* zincblende SiGe [F-43m, #216], P(Si)–V(Ge), an ordered alloy, net spin 1 μB at charge 0 and 0 μB at charge -1: r²SCAN (remark: the same atoms are lower as another defect; this method missed its lab check) (0/-) level relative to the valence band maximum 0.23 eV, (0/-) level's depth below the conduction band minimum 0.55 eV
* one Si atom on free-standing monolayer 1H-WSe2 with a double Se vacancy spanning both faces at minimum separation: HSE06-D3(BJ) on r²SCAN+rVV10 geometries (remark: r2SCAN+rVV10 missed the one such barrier measured; bonds of the sheet break open; only between two bound sites, not for getting free; leaving the opening costs more; partly strain, at r2SCAN+rVV10's lattice constant) energy barrier from its landing spot through the sheet to the opposite side 1.78 eV
* gas-phase ligand exchange between CoCl2 and AlI3 to form CoClI and AlClI2: collision theory for hard spheres 5 Å across (remark: not checked against measurements; no saddle was found, and the real rate may be far lower; the pair may be trapped as a complex) decadic logarithm of an upper limit on the reaction rate constant in cm³ per molecule per second at 100 °C in the high-pressure limit -9.7, decadic logarithm of an upper limit on the reaction rate constant in cm³ per molecule per second at 200 °C in the high-pressure limit -9.6, decadic logarithm of an upper limit on the reaction rate constant in cm³ per molecule per second at 300 °C in the high-pressure limit -9.6, decadic logarithm of an upper limit on the reaction rate constant in cm³ per molecule per second at 400 °C in the high-pressure limit -9.5
* hafnon (HfSiO4), Sc(Hf) defect, charge +1, spin 1, about C1 symmetry, nucleus: Si with 4 O at 1.60 to 1.67 Å, 3.28 Å from the atom with the most spin: HSE (remark: a lower, rearranged state exists; the isotropic part lacks core polarization) smallest-magnitude principal value of the ²⁹Si hyperfine tensor 12.0 MHz, ²⁹Si A-tensor principal component of second-largest magnitude 12.7 MHz, ²⁹Si principal hyperfine coupling constant of largest magnitude 13.5 MHz
* clean (110) surface of molybdenum, surface Mo atom (bonded to 10 Mo, and to Hf of the adsorbate; 0.1 Å below the adsorbate-free surface's top heavy atom) beside intact adsorbed Hf(OiPr)4, coverage 0.65 per nm²: r²SCAN+rVV10 min. Mo-Mo bond distance 2.62 angstrom, maximum Mo–Mo bond length 3.28 angstrom, d(Mo–Hf_ads) 2.83 angstrom
* trigonal W2C [P-31m, #162], N(i) defect, most stable site, N takes a site of C and pushes that atom out, N next to 6 W, host C displaced off the lattice sites: r²SCAN shortest N-W interatomic distance 2.10 angstrom, d(N–V_C) with the vacancy at the nearest ideal C site 0.04 angstrom
* NiAl [Pm-3m], randomly placed Ru atoms on Ni sites, 11.8 per 100 lattice sites, or 24% of the Ni sites, atoms at rest, averaged over directions: r²SCAN + Kubo-Greenwood on PBEsol geometries electrical resistivity in the T → 0 limit 48.6 uOhm cm, ratio of residual resistivity ρ0 to defect content 4.1 μΩ cm per % of sites
* OH-terminated amorphous Ta2O5 (4.7 OH nm⁻²), Cl atom (bonded to Mo; accepting an H bond from O; Cl-Mo 2.36 Å) of intact adsorbed MoO2Cl2, coverage 0.79 per nm²: HSE06 ΔSCF on r²SCAN+rVV10 geometries (remark: not checked against measurements; one small patch, and a learned potential made the glass; the surface is metastable, as it has a lower form) Cl 2p3/2 core-level shift (CLS) from the line of Cl bound to Mo in gas-phase MoO2Cl2 -3.16 eV
* OH-terminated amorphous HfO2 (6.7 OH nm⁻²), surface O atom (bonded to Hf, and to Si of the adsorbate; 0.2 Å above the adsorbate-free surface's top heavy atom) beside reacted SiBr4 (split into Br3Si (on O) and Br (on Hf)), coverage 0.84 per nm²: r²SCAN ΔSCF on r²SCAN+rVV10 geometries (remark: its lab check passed, but had no case like this; one small patch, and a learned potential made the glass; other products may be lower) O 1s BE (vs. E_vac of the adsorbate-free surface, one-point calibration to experiment) 535.23 eV, ΔBE(O 1s) vs. the substrate peak 0.88 eV, initial-state O 1s chemical shift referenced to the substrate signal 0.17 eV, final-state (screening) contribution to the O 1s binding energy shift from the substrate line 0.71 eV
* heavily boron-doped 3C-SiC (F-43m) with 1.56% silicon-site substitution (7.6×10²⁰ cm⁻³), periodic array of neutral dopants, at the undoped r2SCAN lattice: r²SCAN (remark: the same calculation in HSE06 missed its lab check) SOC-induced change in optical effective mass (undoped host, rigid bands, same hole concentration) 1 %
* monoclinic Hf0.5Zr0.5O2, space group P21/c, clamped to the polar phase's (101) plane at +3% biaxial strain, in its own lowest orientation, one quasi-random Hf16Zr16O64 cell: GGA-PBEsol (remark: not checked against measurements) relative energy with respect to the ferroelectric Pca2_1 film -59.7 meV per formula unit
* α-cristobalite SiO2(101) at a hydroxyl coverage of 4.9 nm⁻² (one OH per silanol Si), reaction O-BEt2* + NH3 → O-BEt(NH2)* + C2H6 (co-reactant's ligand exchange; following O-H* + BEt3 → O-BEt2* + C2H6; the grafted B is bonded to one O of the surface), 1.63 nm² cell: RPBE//r²SCAN+rVV10 (remark: not checked against measurements) ΔE_ads of the pre-reaction complex (negative when bound) -0.37 eV, reaction energy from separated reactants to separated products -1.30 eV, reaction energy at the best site found, after byproduct desorption and relative to the separated reactants -1.35 eV, reaction energy from isolated reactants to adsorbed products (before desorption) -1.05 eV, gaseous product desorption energy -0.25 eV
* amorphous Ga-Zn oxide (Ga:Zn = 1:5), Zn atom (neighbours O at 1.92, 1.99 and 2.03 Å; H at 1.71 Å; nearest metal Zn at 2.93 Å; 1.71 Å from the defect) at an O vacancy holding one H (charge 0; as H on metal; the missing O was bonded to 5 Zn; nearest metals Zn at 2.0 Å, Zn at 2.2 Å, Zn at 2.2 Å, Zn at 2.4 Å and Zn at 2.5 Å): HSE06 on r²SCAN geometries (remark: not checked against measurements; a learned potential made the glass; it may ionize in a larger cell; the isotropic part lacks core polarization; this form is never the stable one in HSE06) isotropic HFCC of ⁶⁷Zn 16.4 MHz, ⁶⁷Zn hyperfine coupling Axx (smallest-magnitude principal value) 15.1 MHz, intermediate-magnitude principal value of the ⁶⁷Zn hyperfine tensor 15.2 MHz, ⁶⁷Zn HFC tensor principal value of greatest magnitude 18.9 MHz
* GaN, In(Ga)–V(Ga), net spin 2 μB at charge -1 and 1 μB at charge -2, in a metastable form at charge -2: DD-r²SCAN mass-weighted atomic displacement between the relaxed -1 and -2 charge states 1.68 amu^½ Å, largest shift in atomic position between the relaxed -1 and -2 charge states 0.10 angstrom
* N in an interstitial site at the Σ5 (210)[001] symmetric tilt grain boundary of fcc Cu, one N atom per 0.14 nm² of boundary, pulled along its normal at 0 K with the lateral lattice held, 30-site bicrystal 3.6 Å across at its narrowest with boundaries 12 Å apart, strain counted from the clean bicrystal's length, tension positive: RPBE (remark: a rearranged structure's, as it has already given way in part) normal stress at 30% elongation 12.1 GPa, normal stress at 30.75% elongation 12.3 GPa, normal stress at 36% elongation 10.3 GPa, normal stress at 39% elongation 11.3 GPa, normal stress at 42% elongation 11.4 GPa
* AlN, B(Al)–Ga(Al), charge 0, Cs symmetry: HSE06 at r²SCAN's lattice average B–N bond length over 4 bonds to the defect B 1.667 angstrom